Simulation summary

| compound | space group | system | theory | remark | result |
|---|---|---|---|---|---|
| VPaN₃ | Pnma | - | r²SCAN | - | G-modulus 120 GPa; E-modulus 310 GPa |
| MoTaO₄ | Cmmm | - | r²SCAN | - | cell volume per atom 11.8 Å3/atom |
| NiTiP (112) | Pnma | nonmagnetic calculation | r²SCAN | - | surface energy γ 1.94 J/m2 |
| CuLaBa₃As₄ | P2₁/c | - | r²SCAN | - | magnetization M 0.00 Bohr magnetons per atom |
| Ra₂Sb₂Te₃ | R3̄m | - | rev-vdW-DF2 | - | magnetization M 0.00 Bohr magnetons per atom |
| HfP₂Se₆ | C2 | - | r2SCAN+rVV10 | - | D_calc 4.84 g/cm^3; atomization energy per atom 3.92 eV per atom |
| MoTaSe₄ | P1̄ | - | r2SCAN+rVV10 | - | cell volume per atom 22.2 Å3/atom |
| half-Heusler OsHfTe | - | - | r2SCAN+rVV10 | - | G-modulus 74 GPa; E-modulus 193 GPa |
| TiGeMoO₆ | P4̄2₁m | - | r2SCAN+U | the magnetic order is undecided | site magnetic moment (max.) 1.23 Bohr magnetons; μ_0M 0.25 T; Fermi-level spin polarization magnitude 100 %; energy of the lowest non-ferromagnetic order relative to the ferromagnetic state 0.0 meV per magnetic atom |
| Al2RuO5 | Cmcm | - | r²SCAN | - | cell volume per atom 10.5 Å3/atom |
| W₄TiSi₃ (112) | I4/mcm | - | r²SCAN | - | WF 4.10 eV |
| Ga₂BiO₅ | P1̄ | - | r2SCAN+rVV10 | - | calculated bandgap energy 0.73 eV |
| Al₅Fe₂Ge₃ | Pmma | - | r²SCAN | - | site magnetic moment (max.) 1.61 Bohr magnetons; μ_0M 0.00 T; Fermi-level spin polarization magnitude 0.00 %; energy of the lowest non-ferromagnetic order relative to the ferromagnetic state -94 meV per magnetic atom |
| Be₂Mn₉Nb₆Zr₂ | P6̄m2 | - | r²SCAN | - | magnetization M 0.15 Bohr magnetons per atom |
| Ta₂Mn₄Ba₈Sb₂O₂₃ | I4̄m2 | - | r²SCAN | - | cell volume per atom 13.9 Å3/atom |
| Hf₄S₅ | Amm2 | nonmagnetic calculation | r2SCAN+rVV10 | - | E_form -1.76 eV per atom |